DFT results

Formula	Space group	Case	Method	Remark	Result
Sn3GeSi12	Cm	-	TASK	doubtful: the average over energy may be far from the value at the Fermi level itself, and can even change the other way	density of states within about 0.4 eV of the Fermi level 0.068 states/eV per atom
Mg2Ir3Zn6	C2/m	(001) surface, film thickness 9.5 Å	r2SCAN meta-GGA	-	theoretical band gap 0.00 eV
BaGa2Se4	Cccm	-	TASK	-	hole mass (harmonic mean over directions) 0.766 m_e
SrRh6SiAs3	P-6m2	neutral Rh vacancy (12-fold site), 33-atom cell	HSE06 hybrid DFT	-	density of states within about 0.4 eV of the Fermi level 0.338 states/eV per atom
Fe4PdNi7	P-1	neutral Ni vacancy (site 1 of 4), 24-atom cell	DFT-LDA	-	density of states within about 0.4 eV of the Fermi level 1.148 states/eV per atom; spin polarisation near the Fermi level -48.34 %; net spin moment of the cell 29.87 μB; largest spin moment on one atom 2.688 μB
Pt7Sb	Fm-3m	-	r2SCAN meta-GGA	-	density of states within about 0.4 eV of the Fermi level 0.956 states/eV per atom
Ca2RhIn3	P63/mmc	(10-10) surface, film thickness 5.1 Å	HSE06 hybrid DFT	-	work function 3.10 eV
cubic perovskite SrFeO3	Pm-3m	Mo substituting for Sr, 1 in 7	DFT (PBEsol)	doubtful: the result may have an error that comes from the set-up or the analysis	mean distance from the doped site to its 12 nearest neighbours 2.396 Å
ordered Ge0.5Si3Sn0.5C3	Cm	Li_i^0 center, 42 atoms/cell	r²SCAN+SOC	-	density of states within about 0.4 eV of the Fermi level 0.102 states/eV per atom
Fe5Ni6Ge	-	(001) surface slab, ~10 Å thick, indexed on the ordered crystal's axes, outermost Fe replaced by Mn	r2SCAN meta-GGA	-	work function 4.30 eV
YbPdBi	F-43m	(110) surface, film thickness 11.7 Å	r2SCAN meta-GGA	-	work function 3.83 eV
Y2ScN3	Cmc21	Va_Y^0 center, 36 atoms/cell	HSE06 hybrid DFT	-	theoretical widest gap near the Fermi level 2.070 eV; theoretical gap between filled and empty levels 0.000 eV
Co4Ni	Immm	-	SevenNet-0 (machine-learned potential)	-	volume 10.9 Å³/atom
Ca5Mg4Y	P4/mmm	(101) surface, film thickness 11.4 Å	HSE12s	-	theoretical band gap 0.00 eV
LaYBiTe	R3m	-	HSE06 hybrid DFT	-	theoretical band gap 0.00 eV
SrRuZnP	P4/nmm	(100) surface, film thickness 11.8 Å	HSE06 hybrid DFT	-	theoretical band gap 0.00 eV
TiV3In2C2	P3m1	Mn_Ti center, sublattice concentration 1/4	DFT (PBEsol)	-	lattice constant a 2.999 Å; lattice constant c 13.55 Å; mean distance from the doped site to its 3 nearest neighbours 1.981 Å; change in volume per atom -1.058 %
ordered In0.5Ga0.5S	Cm	freestanding sheet, 2L	HSE06+D3	-	mean distance to the nearest neighbour 2.390 Å; height between the outermost atoms 8.003 Å; mean spacing of the layers 5.031 Å
CaMnOS	Cmc21	(100) surface, film thickness 9.4 Å	r2SCAN meta-GGA	not the ground state	theoretical band gap 1.41 eV
HfTa3C4	Cmmm	Va_Ta^0 center (site 2 of 2), 32-atom host supercell, chemical potentials taken from the elemental phases	DFT-LDA	doubtful: it includes the strain energy of another functional's geometry	defect formation energy 5.91 eV
Ca3RhSn3	C2/m	(110) surface, 8.4 Å film	HSE06 hybrid DFT	-	work function 2.50 eV
Ba6Sr8Ni	R-3	(0001) surface, film thickness 13.9 Å	r2SCAN meta-GGA	-	mean distance to the nearest neighbour 3.682 Å; distance between the film's outermost nuclei 10.69 Å; shortest distance between two atoms 2.926 Å
TmSeO3Cl	Pnma	(010) surface, film thickness 6.9 Å	r2SCAN meta-GGA	-	theoretical band gap 1.34 eV
ordered PbCdS0.5Se1.5	P1	Va_Cd^0 center (next to 2 S and 2 Se), 32-atom host supercell, chemical potentials taken from the elemental phases	SevenNet-0 (machine-learned potential)	-	defect formation energy 2.02 eV